amorphous SiO<sub>2</sub> with 4.1 OH groups/nm², O atom (in a molecule with no bond to the surface; bonded to H and O; donating an H bond to O; one of 2 alike) of intact adsorbed H2O2, coverage 0.69 per nm²
functional: r²SCAN on r²SCAN+rVV10 geometries
remark: one small patch, and a learned potential made the glass; the surface is metastable, as it has a lower form
O Bader charge (ground state): -0.60 e
spread of the O 1s initial-state shifts across like atoms (highest minus lowest): 0.22 eV

bare amorphous Al2O3, O atom (bonded to 2 H, and to Al of the surface; donating an H bond to O) of intact adsorbed H2O, coverage 0.90 per nm²
functional: r²SCAN on r²SCAN+rVV10 geometries
remark: one small patch, and a learned potential made the glass; at best metastable, as a reacted form is lower
O Bader charge (ground state): -1.42 e
Bader charge of O with the core hole (hole charge included): -0.91 e
ΔN<sub>Bader</sub> of the adsorbate (core-hole state minus ground state, overestimates charge transfer): 0.18

bare monoclinic HfO2(001), O atom (in C2H3O; bonded to C, and to Hf of the surface) of reacted acetic acid (split into C2H3O (on Hf and O) and OH (on Hf)), coverage 0.95 per nm²
functional: r²SCAN on r²SCAN+rVV10 geometries
remark: the surface is metastable, as it has a lower form; other products may be lower
O Bader charge (ground state): -1.27 e
Bader charge of O with the core hole (hole charge included): -0.74 e
ΔN<sub>Bader</sub> of the adsorbate (core-hole state minus ground state, overestimates charge transfer): 0.32

bare a-InGaZnO<sub>4</sub>, O atom (bonded to Ru, and to Ga of the surface) of intact adsorbed RuO4, coverage 0.86 per nm²
functional: r²SCAN on r²SCAN+rVV10 geometries
remark: one small patch, and a learned potential made the glass
O Bader charge (ground state): -0.67 e